Computed values

[r²SCAN] C1 (CaF2-type) CoSi₂ with Mn substituted on Si sites at the Σ11 (113)[11̄0] symmetric tilt grain boundary, substituting for Si 1.5 Å from the boundary plane, one solute atom per 0.94 nm² (remark: not checked against measurements): segregation energy from a substitutional site in bulk CoSi2 (negative if bound) = -0.69 eV
[r²SCAN] Cu substituting for Si at the coincidence interface of Si-terminated CoSi2(111) with β-Si3N4(0001), substituting on the most compressed Si site, one solute atom per 0.49 nm², matched at 4:1 surface cells, rotated by 0°, Si3N4 strained by -1.2% and -1.2% (remark: not checked against measurements; an idealized interface, with no sites tried inside the Si3N4): segregation energy from a substitutional site in bulk CoSi2 (negative if bound) = 0.04 eV
[r²SCAN] Si substituting for Co at the coincidence interface of Si-terminated CoSi2(111) with N-terminated WC-type TaN(0001), substituting for Co 1.5 Å from the interface plane, one antisite atom per 0.86 nm², matched at 7:12 surface cells, rotated by 10.9°, TaN strained by -2.2% and -2.2% (remark: not checked against measurements; an idealized interface, with no sites tried inside the TaN; a lower structure may exist; the clean interface may be only metastable): segregation energy from a substitutional site in bulk CoSi2 (negative if bound) = -0.14 eV
[RPBE] Cl substituting for Co at the coincidence interface of Si-terminated CoSi2(111) with Ti(0001), one solute atom per 0.86 nm², matched at 7:12 surface cells, rotated by 10.9°, Ti strained by -2.2% and -2.2% (remark: not checked against measurements; an idealized interface, with no sites tried inside the Ti; the partner has distorted; a lower, rearranged form isn't counted; the interface was relaxed in a higher electronic state): segregation energy from a substitutional site in bulk CoSi2 (negative if bound) (most stable site) = -0.65 eV
[r²SCAN] Al substituting for Si at the coincidence interface of Si-terminated CoSi2(111) with Si-terminated 3C-SiC(111), substituting for Si 1.0 Å from the interface plane, one solute atom per 1.10 nm², matched at 9:13 surface cells, rotated by 13.9°, SiC strained by 1.5% and 1.5% (remark: not checked against measurements; an idealized interface, with no sites tried inside the SiC): segregation energy from a substitutional site in bulk CoSi2 (negative if bound) = 0.36 eV